DFT results

At the r2SCAN meta-GGA level, Hf6Zr2N (Fm-3m) shows a bulk elastic modulus of 116 GPa.
According to r²SCAN+rVV10, barium yttrium aluminum telluride (Ba2YAlTe5) (Cmc21, No. 36) has a bulk elastic modulus of 33 GPa.
According to r2SCAN meta-GGA, Sr4Pt2Ag (R-3m) has a bulk elastic modulus of 40 GPa.
According to r²SCAN+U, marokite-type Mn3O4 has a bulk elastic modulus of 159 GPa. Measurements on Mn3O4 (Pbcm) find a bulk modulus of 166.6 GPa (high-pressure marokite type, powder, isothermal, zero-pressure value from 10-39 GPa data, derivative assumed 4, static compression).
At the r2SCAN meta-GGA level, CaBi2O4 (C2/m) shows a bulk elastic modulus of 50 GPa.
At the r²SCAN+U level, Na5Co3F14 (P21/c) shows a bulk elastic modulus of 45 GPa.
At the r2SCAN meta-GGA level, AuSbOS (P21) shows a bulk elastic modulus of 15 GPa.
At the r2SCAN meta-GGA level, the Y-Mn-Ga compound YMnGa6 (P4/mmm, No. 123) shows a bulk elastic modulus of 80 GPa.